First-principles data

## (001)Si/SiO2 structure (model no. 2), Si atom (bonded to 4 O at 1.62 to 1.65 Å; 3.9 Å from the defect's centre; 2.3 Å into the amorphous SiO2 from the other interface) at interstitial H (charge +1; 5.4 Å into the amorphous SiO2 from the interface) in a stack
HSE06 ΔSCF results
remark: atoms' shifts narrowly missed their lab check; one small model of the interface; the frozen core made Si's shifts 12% too large in test molecules
Si 2p binding energy shift with respect to the same atom without the defect: 0.63 eV